First-principles data

transition-state theory on HSE06-D3(BJ)//r²SCAN+rVV10 run on hydroxylated monoclinic HfO2(-111), with 2.3 terminal OH and 2.3 bridging OH per nm², bis(ethylcyclopentadienyl)ruthenium adsorbed, 1.31 nm² cell (remark: not checked against measurements) finished: Arrhenius activation energy of molecular desorption (250 °C) = 1.18 eV, log10 of the rate constant of molecular desorption in s⁻¹ (150 °C) = 3.7, log10 of the rate constant of molecular desorption in s⁻¹ (250 °C) = 6.4, log10 of the rate constant of molecular desorption in s⁻¹ (350 °C) = 8.2, log10 of the rate constant of molecular desorption in s⁻¹ (450 °C) = 9.5
transition-state theory on optB88-vdW//r²SCAN+rVV10 run on bare Ru(0001), bis(cyclopentadienyl)nickel adsorbed on a full inhibitor layer of (dimethylamino)trimethylsilane (bound by SiMe3(NMe2) → SiC5H14N* + ½ H2; 1.9 per nm²), 1.57 nm² cell (remark: not checked against measurements; with estimated vibrations) finished: Arrhenius activation energy of molecular desorption (250 °C) = 0.50 eV, log10 of the rate constant of molecular desorption in s⁻¹ (150 °C) = 10.7, log10 of the rate constant of molecular desorption in s⁻¹ (250 °C) = 11.9, log10 of the rate constant of molecular desorption in s⁻¹ (350 °C) = 12.6
transition-state theory on optB88-vdW//r²SCAN+rVV10 run on bare W(110), tetrakis(dimethylamido)hafnium adsorbed on a full inhibitor layer of phenol (bound by phenol → C6H5O* + ½ H2; 2.7 per nm²), 1.48 nm² cell (remark: not checked against measurements; with estimated vibrations) finished: Arrhenius activation energy of molecular desorption (250 °C) = 1.07 eV, log10 of the rate constant of molecular desorption in s⁻¹ (150 °C) = 6.3, log10 of the rate constant of molecular desorption in s⁻¹ (250 °C) = 8.8, log10 of the rate constant of molecular desorption in s⁻¹ (350 °C) = 10.4
transition-state theory on HSE06-D3(BJ)//r²SCAN+rVV10 run on amorphous SiO2 with a methylated surface, used as a model of SiOCH, having 2.8 Si-CH3 and 1.4 OH per square nanometer, (1,3-cyclohexadiene)(methylcyclopentadienyl)iridium adsorbed, in-plane cell area 1.45 nm² (remark: not checked against measurements; one patch of a glass that a learned potential made; the slab may have a lower form) finished: Arrhenius activation energy of molecular desorption (250 °C) = 0.79 eV, log10 of the rate constant of molecular desorption in s⁻¹ (150 °C) = 8.3, log10 of the rate constant of molecular desorption in s⁻¹ (250 °C) = 10.1, log10 of the rate constant of molecular desorption in s⁻¹ (350 °C) = 11.3, log10 of the rate constant of molecular desorption in s⁻¹ (450 °C) = 12.2
transition-state theory on r²SCAN+rVV10 run on TiN(111) ending in a complete oxygen layer at the would-be nitrogen sites, with every third O atom bonded to H, bis(acetylacetonato)dioxomolybdenum adsorbed, in-plane cell area 1.62 nm² (remark: not checked against measurements; includes a rearrangement of the surface) finished: Arrhenius activation energy of molecular desorption (250 °C) = 1.70 eV, log10 of the prefactor of molecular desorption in s⁻¹ (250 °C) = 20.6, log10 of the rate constant of molecular desorption in s⁻¹ (150 °C) = 0.3, log10 of the rate constant of molecular desorption in s⁻¹ (250 °C) = 4.2, log10 of the rate constant of molecular desorption in s⁻¹ (350 °C) = 6.8, log10 of the rate constant of molecular desorption in s⁻¹ (450 °C) = 8.7